Calculated properties

Mg4Se3S [R3m]
functional: r2SCAN+rVV10
volume: 25.1 Å³/atom

trigonal Ga₂MgC₂ [P3]
functional: r²SCAN
density: 4.21 g/cm³
energy above competing phases: 44 meV/atom
cohesive energy: 4.57 eV/atom
states at Fermi level: 0.17 per eV per atom